DFT results

crystal  system  functional  remark  shortest bond length Cl-Ta (to the surface) [Å]  longest bond length Cl-Ta (to the surface) [Å]  height above the adsorbate-free surface's top heavy atom [Å]
clean (110) surface of tantalum  Cl atom (bonded to 3 Ta of the surface) of reacted TaCl5 (split into Cl3Ta (on Ta) and 2 × Cl (on Ta)), surface concentration Γ = 0.81 nm⁻²  r²SCAN+rVV10  other products may be lower  2.55  2.58  1.9